Computed values

Ba<sub>2</sub>RhTaO<sub>6</sub> [Fm-3m, #225] was studied in PBEsol (remark: doubtful), where its hole mass (harmonic mean over directions) equals 2.009 m_e. Within PET-OMat-S (machine-learned potential), Ba<sub>2</sub>TiSnO<sub>6</sub> [Fm-3m, #225] (at a pressure of 6 GPa) is found to have a mean lattice thermal conductivity at 300 K of 7.929 W/(m K) and a mean lattice thermal conductivity at 300 K with a single isotope of each element of 8.026 W/(m K). Within HSE06, MgLa3O [Pm-3m] (remark: doubtful) is found to have a density of states within about 0.2 eV of the Fermi level of 0.621 states/eV per atom. Within LDA, HfTiZrSn [P4mm, #99] (same cell size and shape as HfTiNbSn) is found to have a computed band gap of 0.0 eV. TiNbMoRu [F-43m, #216] was studied in SCAN, where its volume equals 16 Å³/atom. NaLaSSe [R3m, #160] was studied in r2SCAN, where its volume equals 27 Å³/atom. Within r²SCAN+D4, Cs<sub>3</sub>AgAuCl<sub>2</sub>Br<sub>3</sub> [I4mm, #107] is found to have a volume of 37 Å³/atom. Fr2AsOF5 [I4mm] was studied in PET-MAD-S 1.6 (machine-learned potential), where its volume equals 21 Å³/atom. Within r2SCAN, Ag<sub>2</sub>GaBO<sub>4</sub> [I-4, #82] ((001) biaxial strain, ε<sub>∥</sub> = +1.5%, ε<sub>⊥</sub> = 0) is found to have an energy relative to the unstrained cell of 5.194 meV/atom and a mean in-plane stress, positive in tension of 4.756 GPa. Within SOGGA, Ni<sub>2</sub>HfGe<sub>2</sub> [I4/mmm, #139] is found to have a resistivity times mean free path, ρλ (along c) of 7.718 10⁻¹⁶ Ω m². Rb<sub>2</sub>Na<sub>2</sub>SeTe [P4mm, #99] was studied in WC, where its volume equals 34 Å³/atom. Within HSE06, Fe<sub>9</sub>Ge [C2/m, #12] (at a pressure of 10 GPa) is found to have a magnetic moment of 2.5 μB/atom.